Task: estimate the r2SCAN+rVV10 result for the removal of one surface atom as SiF3(g) on initially bare Si(111)-(2×2) adatom–rest-atom surface after adsorption of 7.8 HF per nm² (1.53 nm² surface cell) (remark: not checked against measurements; a rebuilt layer, which a real surface needn't reach; an upper bound).
Answer: removal energy (at the easiest site found, with any ligands taken from the surface) 2.89 eV